Calculated properties

| compound | system | method | nearest-neighbour Mo_ads–B_surf distance [Å] | nearest-neighbour O_ads–B_surf distance [Å] | longest Mo-O bond length in the adsorbate [Å] |
|---|---|---|---|---|---|
| MoO₂F₂ on B-precovered Mo(110) (23.2 B/nm²) | 1.12 nm² of surface per periodic cell | rev-vdW-DF2 | 2.43 | 1.35 | 1.91 |